Computed values

According to transition-state theory on r2SCAN+rVV10, the reaction HfCp(NMe2)3 → Hf(C5H5)(NMe2)2* + NMe2* (opening one of the surface's Si-O bonds; HfCp(NMe2)3 = (cyclopentadienyl)tris(dimethylamido)hafnium) on dried amorphous SiO$_{2}$ with 1.4 × 10¹⁴ free OH/cm² and strained, exposed surface Si (1.45 nm² slab cell, gas phase at 10 Pa) (remark: this method missed its lab check on sticking probabilities; a lower path may exist; an unconfirmed saddle; one patch of a glass that a learned potential made; the adsorbed molecule has a nearly broken bond; the slab has a lower form; with estimated vibrations) has an Arrhenius activation energy of the reaction from the adsorbed state at 250 °C of 1.24 eV, a log10 of the prefactor of the reaction from the adsorbed state in s⁻¹ at 250 °C of 16.7 and a log10 of the surface reaction rate constant relative to the adsorbed state, k in s⁻¹, T = 250 °C of 4.7.
According to transition-state theory on rev-vdW-DF2//r2SCAN+rVV10, the reaction O-H* + HfCp2Me2 → O-Hf(C5H5)2Me* + CH4 (HfCp2Me2 = bis(cyclopentadienyl)dimethylhafnium) on OH-terminated amorphous HfO$_{2}$ (6.7 OH nm⁻²) (1.19 nm² slab cell, gas phase at 10 Pa) (remark: this method missed its lab check on sticking probabilities; one patch of a glass that a learned potential made) has an Arrhenius activation energy of the reaction from the adsorbed state at 250 °C of 0.67 eV, a log10 of the surface reaction rate constant relative to the adsorbed state, k in s⁻¹, T = 250 °C of 4.8, a lg(k$_{rev}$/s⁻¹), T = 250 °C of -10.7 and a log10 of the fraction of impinging molecules that react at 250 °C of -4.3.
At the transition-state theory on r2SCAN+rVV10 level, the reaction MoO2Cl2 → MoO2Cl* + Cl* at a full inhibitor layer of ethanol (bound by EtOH → C2H5O* + ½ H2; 5.9 per nm²) on clean Mo(110) (1.54 nm² slab cell, gas phase at 10 Pa) (remark: not checked against measurements; from a constrained structure, not a true saddle; the adsorbed precursor is ionized, so this holds only at about one per cell; the inhibitors move aside, over an unknown barrier; the top may be a constrained point on the way into the layer; with estimated vibrations) shows an Arrhenius activation energy of the reaction from the adsorbed state at 400 °C of 0.14 eV, a log10 of the prefactor of the reaction from the adsorbed state in s⁻¹ at 400 °C of 11.8 and a log10 of the surface reaction rate constant relative to the adsorbed state, k in s⁻¹, T = 400 °C of 10.8.
At the transition-state theory on optB88-vdW//r2SCAN+rVV10 level, the reaction HfCl4 → HfCl3* + Cl* at a full inhibitor layer of p-toluidine (bound by toluidine → C7H8N* + ½ H2; 2.0 per nm²) on clean W(110) (1.48 nm² slab cell, gas phase at 10 Pa) (remark: not checked against measurements; an unconfirmed saddle; with estimated vibrations) shows an Arrhenius activation energy of the reaction from the adsorbed state at 250 °C of 1.17 eV, a log10 of the surface reaction rate constant relative to the adsorbed state, k in s⁻¹, T = 250 °C of 1.8, a lg(k$_{rev}$/s⁻¹), T = 250 °C of 8.4 and a lg(r$_{f}$ / s⁻¹) per site, reverse reaction excluded, T = 250 °C of -0.3.
At the transition-state theory on rev-vdW-DF2//r2SCAN+rVV10 level, the reaction HfCl4 → HfCl3* + Cl* at a full inhibitor layer of diethyl disulfide (bound by Et2S2 → 2 C2H5S*; 2.5 per nm²), less one molecule per cell, on clean Ru(0001) (1.57 nm² slab cell, gas phase at 10 Pa) (remark: not checked against measurements; from a constrained structure, not a true saddle; the inhibitors move aside, over an unknown barrier; with estimated vibrations) shows an Arrhenius activation energy of the reaction from the adsorbed state at 250 °C of 0.29 eV, a log10 of the surface reaction rate constant relative to the adsorbed state, k in s⁻¹, T = 250 °C of 10.3, a lg(k$_{rev}$/s⁻¹), T = 250 °C of 10.6 and a lg(r$_{f}$ / s⁻¹) per site, reverse reaction excluded, T = 250 °C of 4.1.
At the transition-state theory on HSE06-D3(BJ)//r2SCAN+rVV10 level, the reaction [C5H7O2]* + Ru(C6H6)(chd) → [C5H7O2]Ru(C6H6)* + chd (Ru(C6H6)(chd) = (benzene)(1,3-cyclohexadiene)ruthenium) at a full inhibitor layer of acetylacetone (enol) (bound by Hacac + NH2* → C5H7O2* + NH3; 3.4 per nm²), less one molecule per cell, on a-Si$_{3}$N$_{4}$ surface bearing 4.3 NH$_{2}$ groups and 4.3 NH groups per nm² (1.16 nm² slab cell, gas phase at 10 Pa) (remark: not checked against measurements; from a constrained structure, not a true saddle; its edge-sharing tetrahedra may be unusually reactive; one patch of a glass that a learned potential made; the slab has a lower form; the true top may be higher; with estimated vibrations) shows an Arrhenius activation energy of the reaction from the adsorbed state at 250 °C of 2.86 eV, a log10 of the surface reaction rate constant relative to the adsorbed state, k in s⁻¹, T = 250 °C of -14.3 and a log10 of the fraction of impinging molecules that react at 250 °C of -27.1.
At the transition-state theory on rev-vdW-DF2//r2SCAN+rVV10 level, the reaction O-H* + RuCpEt(CO)2 → O-Ru(C5H5)(CO)2* + C2H6 (RuCpEt(CO)2 = dicarbonyl(cyclopentadienyl)(ethyl)ruthenium) on native oxide of tungsten, modeled as amorphous WO$_{3}$ with 4.1 OH per nm² (1.46 nm² slab cell, gas phase at 10 Pa) (remark: this method missed its lab check on sticking probabilities; a lower path may exist; one patch of a glass that a learned potential made) shows an Arrhenius activation energy of the reaction from the adsorbed state at 250 °C of 0.58 eV, a log10 of the surface reaction rate constant relative to the adsorbed state, k in s⁻¹, T = 250 °C of 7.6, a lg(k$_{rev}$/s⁻¹), T = 250 °C of -3.9 and a log10 of the fraction of impinging molecules that react at 250 °C of -5.3.
At the transition-state theory on HSE06-D3(BJ)//r2SCAN+rVV10 level, the reaction C3H9OSi* + H2O → C3H10OSi + OH* at a full inhibitor layer of (dimethylamino)trimethylsilane (bound by SiMe3(NMe2) + H* → SiC3H9* + C2H7N; 3.9 per nm²) on OH-terminated amorphous Ta$_{2}$O$_{5}$ (4.7 OH nm⁻²) (1.27 nm² slab cell, gas phase at 10 Pa) (remark: r2SCAN+rVV10 missed its lab check on layers' densities and losses; one patch of a glass that a learned potential made; the slab has a lower form) shows an Arrhenius activation energy of the reaction from the adsorbed state at 250 °C of 0.82 eV, a log10 of the surface reaction rate constant relative to the adsorbed state, k in s⁻¹, T = 250 °C of 5.4, a lg(k$_{rev}$/s⁻¹), T = 250 °C of 8.5, a −k$_{B}$ d ln k$_{des}$/d(1/T) of the gaseous product at 250 °C of 0.91 eV, a log10(k$_{des}$/s⁻¹) of the gaseous product at 250 °C of 10.8 and a log10 of the fraction of impinging molecules that react at 250 °C of -5.7.
According to transition-state theory on r2SCAN+rVV10, the reaction O-H* + SiMe3(OMe) → O-SiMe3* + MeOH (SiMe3(OMe) = methoxytrimethylsilane) on OH-terminated amorphous Al$_{2}$O$_{3}$ (7.2 OH nm⁻²) (1.11 nm² slab cell, gas phase at 10 Pa) (remark: this method missed its lab check on sticking probabilities; crowded by its periodic images; one patch of a glass that a learned potential made; the slab has a lower form) has an Arrhenius activation energy of the reaction from the adsorbed state at 250 °C of 1.31 eV, a log10 of the prefactor of the reaction from the adsorbed state in s⁻¹ at 250 °C of 12.7, a log10 of the surface reaction rate constant relative to the adsorbed state, k in s⁻¹, T = 250 °C of 0.0, a lg(k$_{rev}$/s⁻¹), T = 250 °C of 6.1 and a log10 of the fraction of impinging molecules that react at 250 °C of -8.8.
According to transition-state theory on rev-vdW-DF2//r2SCAN+rVV10, the reaction Ru(EtCp)2 → C14H17Ru* + H* (by C-H scission, on the surface's metal atoms; Ru(EtCp)2 = bis(ethylcyclopentadienyl)ruthenium) on TiN (100), bare (1.16 nm² slab cell, gas phase at 10 Pa) (remark: this method missed its lab check on sticking probabilities; crowded by its periodic images; its electronic state is in doubt) has an Arrhenius activation energy of the reaction from the adsorbed state at 250 °C of 1.18 eV and a log10 of the surface reaction rate constant relative to the adsorbed state, k in s⁻¹, T = 250 °C of 1.8.
According to transition-state theory on HSE06-D3(BJ)//r2SCAN+rVV10, the reaction [C2H3O2]* + Hf(NMe2)4 → NMe2* + [C2H3O2]Hf(NMe2)3* (Hf(NMe2)4 = tetrakis(dimethylamido)hafnium) at a full inhibitor layer of acetic acid (bound by AcOH + OH* → C2H3O2* + H2O; 5.7 per nm²) on OH-terminated wz-CoO(0001), 5.7 bridge-bonded OH per nm², a model for cobalt's native oxide (1.40 nm² slab cell, gas phase at 10 Pa) (remark: not checked against measurements; an unconfirmed saddle; with estimated vibrations) has an Arrhenius activation energy of the reaction from the adsorbed state at 250 °C of 1.79 eV, a log10 of the surface reaction rate constant relative to the adsorbed state, k in s⁻¹, T = 250 °C of -7.3, a lg(k$_{rev}$/s⁻¹), T = 250 °C of 4.6 and a lg(r$_{f}$ / s⁻¹) per site, reverse reaction excluded, T = 250 °C of -18.3.
According to transition-state theory on r2SCAN+rVV10, the reaction Hf(NMe2)4 → C8H23HfN4* + H* (by C-H scission; Hf(NMe2)4 = tetrakis(dimethylamido)hafnium) at a full inhibitor layer of aniline (bound by aniline → C6H6N* + ½ H2; 2.0 per nm²) on clean Co(0001) (1.47 nm² slab cell, gas phase at 10 Pa) (remark: not checked against measurements; an unconfirmed saddle; the inhibitors move aside, over an unknown barrier; with estimated vibrations) has an Arrhenius activation energy of the reaction from the adsorbed state at 250 °C of 0.55 eV, a log10 of the prefactor of the reaction from the adsorbed state in s⁻¹ at 250 °C of 9.9, a log10 of the surface reaction rate constant relative to the adsorbed state, k in s⁻¹, T = 250 °C of 4.6, a lg(k$_{rev}$/s⁻¹), T = 250 °C of 11.7 and a log10 of the fraction of impinging molecules that react at 250 °C of -7.2.
At the transition-state theory on HSE06-D3(BJ)//r2SCAN+rVV10 level, the reaction Si-H* + HfCp2Cl2 → Si-Cl* + HfH(C5H5)2Cl (HfCp2Cl2 = dichlorobis(cyclopentadienyl)hafnium) on Si(100)-(2×1), with one H on each dimer atom (1.18 nm² cell, gas at 10 Pa) (remark: r2SCAN+rVV10 missed its lab check on sticking probabilities) shows an Arrhenius activation energy of the reaction from the adsorbed state at 250 °C of 1.28 eV, a log10 of the surface reaction rate constant relative to the adsorbed state, k in s⁻¹, T = 250 °C of -0.2, a lg(k$_{rev}$/s⁻¹), T = 250 °C of 7.2 and a log10 of the fraction of impinging molecules that react at 250 °C of -11.6.
According to transition-state theory on rev-vdW-DF2//r2SCAN+rVV10, the reaction C5H7O2* + H2O → Hacac + OH* at a full inhibitor layer of acetylacetone (enol) (bound by Hacac + OH* → C5H7O2* + H2O; 2.8 per nm²) on Cu2O(100) with 5.6 bridging OH per nm² (a model of copper's native oxide) (1.43 nm² cell, gas at 10 Pa) (remark: r2SCAN+rVV10 missed its lab check on layers' densities and losses; a higher saddle may lie on the way; the saddle covers only part of the step; the top comes before the co-reactant splits) has an Arrhenius activation energy of the reaction from the adsorbed state at 250 °C of 0.87 eV, a log10 of the surface reaction rate constant relative to the adsorbed state, k in s⁻¹, T = 250 °C of 4.1, a lg(k$_{rev}$/s⁻¹), T = 250 °C of 4.0 and a log10 of the fraction of impinging molecules that react at 250 °C of -9.0.